## C15 TaV2 (Fd-3m)
HISS results
lowest optical-branch frequency at the BZ center (negative for an imaginary mode): -116.2 cm⁻¹

## CsSiS3 (P-1)
HISS+SOC results
remark: doubtful: the cell's symmetry or starting geometry may have kept it from a lower structure
volume: 28.0 A^3/atom

## Al2SiS (I-42d)
DFT-PBEsol results
remark: without LO-TO splitting
ω_max(Γ): 465 cm⁻¹

## MgPb2S2Se (I4/mmm)
SCAN results
volume: 24.7 A^3/atom

## Fr2TlGaCl6 (Fm-3m), constrained to the Fr2TlInCl6 lattice
AK13 results
mean clamped-ion dielectric constant: 2.678
directionally averaged long-wavelength refractive index: 1.637
birefringence n∥ − n⊥ relative to the optic axis: 0.000

## NbPt3S8 (P-3m1)
rVV10 results
volume: 20.0 A^3/atom

## Gd2In2Se5S (Cm)
r2SCAN+D3(BJ) results
magnetization M: 1.40 μ_B/atom

## Li3InAg2At6 (P31m)
PET-MAD-S 1.6 (machine-learned potential) results
volume: 40.2 A^3/atom